harmonic transition-state theory on r2SCAN+rVV10//rev-vdW-DF2 run on surface reaction Al(N(CH3)2)(ads) + H(ads) → Al(ads) + HN(CH3)2(ads) on RuAl(110) with Al/Ru termination (remark: the same calculation in rev-vdW-DF2 missed its lab check on barriers; the saddle is only one stage's, and another may be higher; DFT didn't follow the whole path; the slab's lower magnetic state isn't used) finished: log10 of the forward rate constant in s⁻¹ (200 °C, per site at unit coverages) = -3.1, log10 of the forward rate constant in s⁻¹ (300 °C, per site at unit coverages) = -0.4, log10 of the forward rate constant in s⁻¹ (400 °C, per site at unit coverages) = 1.5, log10 of the backward rate constant in s⁻¹ (300 °C, per site at unit coverages) = 6.1
HSE06 run on wurtzite AlN in P63mc, Sb on N's site, charge -1, spin 1/2, about Cs symmetry, nucleus: Sb with 4 Al at 2.36 to 2.41 Å, part of the defect, 2.41 Å from the atom with the most spin (remark: the sign means little, as η is near 1) finished: quadrupole coupling eQVzz/h of ¹²¹Sb = -60.1 MHz, field-gradient asymmetry η = 0.90
harmonic transition-state theory on r2SCAN+rVV10//rev-vdW-DF2 run on reaction MoCp2Cl2* + H* → MoCp2Cl* + HCl* on Mo(110) (remark: the same calculation in rev-vdW-DF2 missed its lab check on barriers; the barrier may be far too high, as the path may not begin at the reactant's lowest pose; the path's real top is probably higher; probably too high; only an estimate, as no saddle converged) finished: log10 of the forward rate constant in s⁻¹ (200 °C, per site at unit coverages) = -19.0, log10 of the forward rate constant in s⁻¹ (300 °C, per site at unit coverages) = -13.0, log10 of the forward rate constant in s⁻¹ (400 °C, per site at unit coverages) = -8.7
DD-r2SCAN run on 4H-SiC in P63mc, aluminum–aluminum complex (Al_{Si}–Al_{Si}), Si(k) and Si(k) sites, total magnetization 2 μ_B (q = 0) and 1 μ_B (q = -1), metastable structure at q = -1 (remark: the spin is unsure; from an extrapolated curve; such barriers missed their lab check, and real ones can be far lower) finished: classical capture barrier from the configuration-coordinate curves (hole capture at charge -1) = 0.04 eV
r2SCAN on HSE06 geometries run on monoclinic HfO2 in P21/c, Sc on Hf's site next to Sc on Hf's site, charge -1, spin 1/2, about C1 symmetry, nucleus: Sc with 7 O at 2.06 to 2.26 Å, part of the defect, 2.14 Å from the atom with the most spin (remark: not checked against measurements; this charge is never the stable one) finished: quadrupole coupling eQVzz/h of ⁴⁵Sc = -4.27 MHz
RPBE//rev-vdW-DF2 run on CH3NHCH2CH2N(CH3)CH3* → CH3N(CH3)CH2CH2NCH3* + H* on the Al-terminated Ni2Al3(10-11) surface (remark: not checked against measurements) finished: reaction energy (each species adsorbed separately) = -0.70 eV
r2SCAN run on BeTe in F-43m, [100] tensile deformation with full transverse and shear relaxation (remark: not checked against measurements; in r2SCAN an instability sets in before the peak) finished: engineering tensile strain at the peak stress = 47.5 %
PBEsol on HSE06 geometries run on HfO2 on In3GaZn2O8 (both amorphous), O vacancy with added 2 H (charge +4; 0.7 Å into the amorphous HfO2 from the interface; nearest its centre are O at 0.4 Å, H at 0.7 Å and Zn at 2.0 Å) in a stack (remark: atoms' shifts narrowly missed their lab check; one small model of the interface; includes a wider rearrangement of the stack; the passivant doesn't stay bonded at the defect) finished: initial-state O 1s binding-energy shift caused by the defect (one atom 0.4 Å from the defect's centre) = 1.86 eV, initial-state Zn 2p binding-energy shift caused by the defect (one atom 2.0 Å from the defect's centre) = 0.32 eV, initial-state Hf 4f binding-energy shift caused by the defect (one atom 2.2 Å from the defect's centre) = 0.52 eV, initial-state Hf 4f binding-energy shift caused by the defect (one atom 2.4 Å from the defect's centre) = 0.57 eV, initial-state O 1s binding-energy shift caused by the defect (one atom 2.5 Å from the defect's centre) = 0.32 eV, initial-state O 1s binding-energy shift caused by the defect (one atom 2.6 Å from the defect's centre) = 0.41 eV
DD-RSH-CAM run on Al4Sb3As in P-43m, Cr on Al's site, an ordered alloy (remark: this method missed its lab check) finished: highest stable charge = 0.00 e, lowest stable charge = -1 e
r2SCAN run on a-InGaZnO (In:Ga:Zn = 1:3:2), O atom (bonded to 2 Ga and 1 Zn; 3.03 Å from the defect) at an O vacancy holding one H (charge -1; as H on metal; the missing O was bonded to 2 Ga and 1 Zn; nearest metals Ga at 1.5 Å, Ga at 1.6 Å, Zn at 2.0 Å, Ga at 3.5 Å and Zn at 3.5 Å) (remark: not checked against measurements; a learned potential made the glass; metals trap two of the electrons, and in HSE06 such forms are almost never as stable as charge +1; without the cell's charged background, about 0.2 eV higher per unit of positive charge; with the core hole its sign may differ) finished: initial-state O 1s binding-energy shift (relative to its element's mean in the defect-free film) = -0.06 eV, initial-state O 1s binding-energy shift (relative to the same atom without the defect) = -0.08 eV
r2SCAN run on a-InGaZnO (In:Ga:Zn = 3:1:1), O atom (bonded to 3 In and 1 Ga; 4.00 Å from the defect) at interstitial H (charge -1; as a hydroxyl; nearest metals Ga at 2.5 Å, In at 2.6 Å, In at 2.7 Å, Zn at 2.8 Å and In at 2.8 Å) (remark: such values missed their lab check; a learned potential made the glass; it may ionize in a larger cell; metals trap two of the electrons, and in HSE06 such forms are almost never as stable as charge +1) finished: quadrupole coupling C_Q of ¹⁷O = 2.56 MHz, field-gradient asymmetry η = 0.77
HSE06 on r2SCAN geometries run on non-crystalline Ga-Zn oxide of metal composition Ga:Zn = 5:1, Ga atom (bonded to 4 O; 2.94 Å from the defect) at interstitial H (charge -1; as H on metal; nearest metals Ga at 1.5 Å, Zn at 2.1 Å, Ga at 2.5 Å, Ga at 2.8 Å and Ga at 2.9 Å) (remark: such values missed their lab check; a learned potential made the glass; usually not the lowest form at this charge) finished: quadrupole coupling C_Q of ⁷¹Ga = -15.7 MHz
r2SCAN+rVV10 run on Y- and Ta-codoped o-Hf0.5Zr0.5O2 (Pca2₁), Y at 6.25% and Ta at 6.25% of the cation sublattice, (001) epitaxial film, biaxial strain of -2%, alloy modelled by one Hf14Zr14Y2Ta2O64 SQS, spatially uniform switching where the spacer layers turn polar and the polar layers turn into spacers (remark: this method missed its lab check; real films switch at far lower fields) finished: intrinsic coercive field from the path's steepest slope (forward) = 13.9 MV/cm, intrinsic coercive field from the path's steepest slope (backward) = 14.1 MV/cm
binary-encounter-Bethe (BEB) theory on G0W0 levels//ωB97X-D3(BJ) run on gaseous CH3, name: methyl radical (remark: not checked against measurements) finished: total electron-impact ionization cross section at 70 eV = 3.26 Å², total electron-impact ionization cross section at 100 eV = 3.15 Å², total electron-impact ionization cross section at 200 eV = 2.46 Å², total electron-impact ionization cross section at 500 eV = 1.43 Å², total electron-impact ionization cross section at 1000 eV = 0.859 Å²
r2SCAN+rVV10 run on clean Cu(111) surface, Al atom (bonded to 3 H and N, and to 3 Cu of the surface) of intact adsorbed AlH3(NMe3), coverage = 1.14/nm2 (remark: at best metastable, as a reacted form is lower) finished: shortest bond length Al-H = 1.59 Å, longest bond length Al-H = 1.78 Å, bond length Al-N = 2.07 Å, shortest bond length Al-Cu (to the surface) = 2.46 Å, longest bond length Al-Cu (to the surface) = 2.74 Å, height above the adsorbate-free surface's top heavy atom = 2.1 Å
transition-state theory on r2SCAN+rVV10 run on silicon-rich hydrogenated amorphous silicon nitride (SiN:H) with 13% H (modelled as Si52N56H16), one Ar atom, at one cell's bottleneck, in a ring of 6 Si and 5 N atoms, centred 0.92 Å from the nearest atom of the undisturbed glass, closest contact Ar to N 2.52 Å (remark: not checked against measurements; the glass is a bond-switching model; bonds of the glass change; uncertain by an order of magnitude or more; a real film may be far more permeable) finished: log10 of the permeability in mol/(m s Pa) (that cell's, dilute gas, 25 °C) = -112.5, log10 of the permeability in mol/(m s Pa) (that cell's, dilute gas, 200 °C) = -76.2, log10 of the permeability in mol/(m s Pa) (that cell's, dilute gas, 400 °C) = -57.9
RPBE//r2SCAN+rVV10 run on α-cristobalite SiO2(101) surface with 4.9 single silanol groups/nm², reaction Mg-O-H* + SiMe3(NMe2) → Mg-O-SiMe3* + HNMe2 (next cycle's ligand exchange; following O-H* + MgCp2 → O-Mg(C5H5)* + CpH and then O-Mg(C5H5)* + H2O → O-Mg(OH)* + CpH; the grafted Mg is bonded to two O and one OH of the surface), 1.63 nm² surface cell (remark: not checked against measurements; other bonds change too; the reference surface relaxed to a lower form; the starting fragment isn't quite the equation's) finished: reaction energy (from the separated reactants to the separated products) = -0.64 eV, reaction energy (from the separated reactants to the adsorbed products, before desorption) = -0.99 eV, desorption energy of the gaseous product = 0.35 eV
PBE0-D3(BJ) on r2SCAN+rVV10 geometries run on amorphous SnO2, reaction Sn-O + NH3 → Sn-NH2 + H-O of one molecule with one Sn-O bond, mean over 3 typical bonds (remark: the same calculation in r2SCAN+rVV10 missed its lab check on reaction energies; a learned potential made the glass; the search is unsure in glasses with a metal; at some sites the attacked bond doesn't fully break; at some sites it includes a lasting rearrangement of the glass) finished: reaction energy (from the free gas and the empty glass, negative if favourable) = 1.72 eV
LAK on r2SCAN geometries run on amorphous In-Ga-Zn oxide (In:Ga:Zn = 1:4:1), Ga atom (bonded to 4 O; 3.55 Å from the defect) at an O vacancy (charge 0; the missing O was bonded to 1 In and 2 Ga; nearest metals Ga at 1.3 Å, In at 1.9 Å, Ga at 2.0 Å, Zn at 3.3 Å and Ga at 3.4 Å) (remark: such values missed their lab check; a learned potential made the glass) finished: quadrupole coupling C_Q of ⁷¹Ga = -16.9 MHz
r2SCAN+rVV10 run on clean Ru(0001) surface, band of the C-C stretch of CH bonded to two C and Co (the lower in wavenumber of 2 such; one mode per cell) at the reacting site after the step CoCp(CO)2 → Co(C5H5)(CO)* + CO*, 1.0 nm² supercell (remark: not checked against measurements; the product may have lower forms) finished: infrared intensity (per cell, field normal to the surface) = 0.6 km/mol
r2SCAN+rVV10 run on metal-ferroelectric-metal stack of (001)-oriented P4mm BaTiO3 and Pt(001) electrodes at zero bias, 17 cation planes thick, ending in BaO, fcc Pt strained to fit the film, abrupt single-domain model, with La in place of all the outermost cations at its top interface, polarized away from the top interface, reached by spontaneous reversal from the opposite polarity (remark: not checked against measurements) finished: out-of-plane electric field in the film (negative if it opposes the polarization) = 0.5 MV/cm
DD-PBE0 on HSE06 geometries run on BN in F-43m, carbon–oxygen complex (C_{N}–O_{N}), charge +1, spin 1/2, about C1 symmetry, nucleus: O with 4 B at 1.61 to 1.67 Å, part of the defect, 2.58 Å from the atom with the most spin finished: isotropic ¹⁷O hyperfine coupling a = 0.92 MHz, axial ¹⁷O hyperfine coupling b (A∥ = a + 2b) = -0.38 MHz, quadrupole coupling eQVzz/h of ¹⁷O = 0.89 MHz, net spin on the atom (in its Voronoi cell) = 0.001 electrons
r2SCAN+rVV10 run on non-crystalline silicon oxycarbide containing 9 atom % C but no H (simulation cell Si42C10O64), reaction Si-C + CH3OH → Si-OCH3 + H-C of one molecule with one Si-C bond, for a single 1.97 Å bond picked because its product lies low, with 3 O and 1 C on the attacked Si and 4 Si on the leaving C, at 100°, 110° and 111° to the bond (remark: barely checked against measurements; the glass is a bond-switching model; other bonds change too; probably about 0.2 eV too low, to judge by coupled cluster on molecules; the highest of 3 saddles; the H passes by way of another atom; a higher saddle may lie on the way) finished: transition-state energy (relative to the free gas and the empty glass) = 0.97 eV, activation barrier (from the molecule's lowest state beside the bond) = 1.59 eV
r2SCAN + transition-state theory run on H at an interstitial site in amorphous In-Ga oxide (In:Ga = 1:1 at. ratio), structure 1, 180 atoms per cell (remark: a learned potential made the glass; not checked against measurements) finished: ratio of the proton's diffusivity to the deuteron's (at 100 °C) = 1.3, ratio of the proton's diffusivity to the deuteron's (at 200 °C) = 1.3, ratio of the proton's diffusivity to the deuteron's (at 300 °C) = 1.3
r2SCAN+rVV10 on r2SCAN geometries run on Ti2N in P42/mnm, cleavage on the (100) plane, anti-rutile-type structure, cut between atomic planes 0.46 Å apart, with Ti outermost on both sides (remark: not checked against measurements; r2SCAN probably overstates the clean faces' magnetism) finished: relaxed work of separation (both faces together, in the 1×1 cell) = 6.35 J/m², rigid work of separation (both faces together, unrelaxed) = 7.01 J/m², peak traction (in rigid separation, estimated at r2SCAN's peak opening) = 38.7 GPa
LAK on r2SCAN geometries run on non-crystalline Ga-Zn oxide of metal composition Ga:Zn = 1:1, O atom (bonded to 2 Ga and 1 Zn; 2.67 Å from the defect) at an O vacancy holding two H (charge 0; as two H on metals; the missing O was bonded to 2 Ga and 1 Zn; nearest metals Ga at 1.7 Å, Ga at 2.9 Å, Ga at 3.1 Å, Zn at 3.6 Å and Ga at 3.7 Å) (remark: such values missed their lab check; a learned potential made the glass; includes a lasting rearrangement of the glass) finished: quadrupole coupling C_Q of ¹⁷O = 5.07 MHz
LAK with a full core hole on r2SCAN geometries run on amorphous Ga-Zn oxide (Ga:Zn = 1:5), O atom (of a hydroxyl; neighbours Zn at 2.00 Å (which has 4 O), Zn at 2.11 Å (4 O), Zn at 2.14 Å (4 O); H at 0.972 Å; 0.97 Å from the defect) at interstitial H (charge +1; as a hydroxyl; nearest metals Zn at 2.4 Å, Zn at 2.5 Å, Zn at 2.5 Å, Zn at 2.6 Å and Zn at 2.6 Å) (remark: such values missed their lab check; a learned potential made the glass) finished: shift of the onset of the O K-edge absorption (relative to the same atom without the defect) = 1.40 eV, shift of the centroid of the O K-edge absorption (relative to the same atom without the defect) = 0.78 eV
r2SCAN molecular dynamics run on Si2N2O, recoiling N atom, sinoite structure, axes c < b < a, bonded to 3 Si, 200-atom cell at 0 K, kicked about 3° off the line of one of its bonds, towards that neighbour, 3° from pointing at a bonded neighbour, 167° from the c axis, on a line that passes 0.1 Å from the Si atom 1.7 Å ahead, one trajectory after a recoil of 74 eV finished: closest O-Si approach in the cell = 1.40 Å, closest Si-Si approach in the cell = 1.83 Å
HSE06 run on rutile GeO2 in P42/mnm, Tc on Ge's site, charge +1, spin 1, about C2h symmetry, nucleus: Ge with 6 O at 1.87 to 1.95 Å, 3.48 Å from the atom with the most spin, mean of 2 alike (remark: the ground state is unsure; the isotropic part lacks core polarization) finished: isotropic ⁷³Ge hyperfine coupling a = -2.45 MHz, axial ⁷³Ge hyperfine coupling b (A∥ = a + 2b) = -0.20 MHz
ωB97M-V/SMD//B3LYP-D4 run on transition state 3 for the OH⁻-mediated scission of the Si–Si bond in SiH(SiH3)2–SiH3 (model cluster for Si) in water, 6 further explicit waters, etchant at 1 mol/L, associative path; at this point: H transfer finished: intrinsic atomic orbital charge on the central Si = 0.68 e, intrinsic atomic orbital charge on the leaving Si = -0.03 e
rev-vdW-DF2 run on a-InGaZnO4 (6.9 OH/nm²), band of the symmetric C-H stretch of CH3 bonded to C (3 modes per cell) at the reacting site after the step O-H* + Si(OEt)4 → O-Si(OEt)3* + EtOH, 1.2 nm² supercell (remark: such values missed their lab check in r2SCAN+rVV10; one small patch, and a learned potential made the glass; the product may have lower forms) finished: harmonic wavenumber (intensity-weighted mean) = 2929 cm-1
r2SCAN+rVV10 run on otherwise hydrogen-terminated Ge(001) 2x1 surface, reaction Si3H8(g) → Si3H7* + H* (dissociative adsorption) at the two atoms of one dimer (bare Ge and bare Ge), surface cell area 2.56 nm² (remark: not checked against measurements) finished: adsorption energy before reaction (negative if bound) = -0.59 eV, reaction energy (from the separated reactants to the product) = -1.98 eV